1. Na$_{2}$BaV$_{4}$N$_{8}$ in P4mm, no. 99: DFT-r2SCAN cell volume per atom 14.7 Å³ per atom
2. MgAu$_{9}$(110) slab in P2/m, no. 10: DFT-r2SCAN E$_{vac}$ − E$_{F}$ 5.12 eV
3. La$_{2}$IrGe$_{2}$ in Cmcm, no. 63: r²SCAN+rVV10 cell volume per atom 23.6 Å³ per atom
4. PbSi$_{2}$O$_{5}$ in Pmn2$_{1}$, no. 31: DFT-r2SCAN computed band-gap energy 4.41 eV
5. CuBr-IV in P4/nmm: r²SCAN+D4 computed band-gap energy 1.38 eV; vs experiment: CuBr (F-43m): band gap 2.94 eV (298 K)
6. Th$_{2}$Ge$_{2}$Te(001) slab in I4/mmm, no. 139: r²SCAN+rVV10 E$_{surf}$ 0.50 J/m²
7. +2%-strained GaAs with one Tl atom knocked off its site: VASP (LDA) threshold energy for atomic displacement 10.7 eV, knock-on threshold electron energy 620 keV, energy barrier for return 0.143 eV, relaxation volume of the defect pair 0.199 Å^3
8. Sr2ZrO4 in Cmce: r²SCAN+rVV10 density ρ 5.13 g/cm^3, signed distance to the hull of all other phases (positive above) 24 meV per atom, cohesive energy 6.49 eV/atom
9. Pd$_{2}$B(101) slab in I4/mcm, no. 140: DFT-PBE (remark: perhaps lowered by a distortion) E$_{surf}$ 1.17 J/m²
10. calcium metaborate(I), neutral V$_\text{Ca}$, Ca-rich chemical potentials: DFT-r2SCAN energy of formation 11.93 eV
11. LaTaO4 in I41/a: DFT-r2SCAN formation energy from the elements -3.51 eV/atom
12. CdTe:P (N_P = 10^16.9 cm⁻³, T$_{growth}$ = 650 °C, anion share = 1): VASP (PBEsol) log10 of the hole concentration in cm⁻³ 17.54, acceptor ionization energy E$_{A}$ 0.0498 eV, log₁₀(compensating charge density/cm⁻³) 12.53, supersaturation Δμ 0.0376 eV